DFT results

- an O vacancy holding one H in amorphous Ga-Zn oxide (Ga:Zn = 1:5), mean over 6 sites with 1 Ga + 3 Zn around the site: HSE (remark: a learned potential made the glass; not checked against measurements; the RPA puts such levels lower in energy; some of its traps are shallow in r2SCAN, and may ionise in a larger cell) trap depth Ec − Et (+/-) -0.56 eV, E_CBM − ε(+1/-1), with any energy-lowering hop made in each charge state -0.61 eV
- 4H-SiC in P63mc, vacancy of C next to a vacancy of C, 4H polytype, charge -1, spin 1/2, on the quasi-cubic site of C and the quasi-cubic site of C, about C1 symmetry, nucleus: Si with 3 C at 1.87 to 1.93 Å, 3.12 Å from the atom with the most spin: HSE local spin population from Voronoi analysis 0.110 electrons, site-projected net spin of s character (PAW sphere) 0.012 electrons, integrated p spin density inside the atomic PAW sphere 0.026 electrons, d-orbital spin population in the atom's PAW sphere 0.009 electrons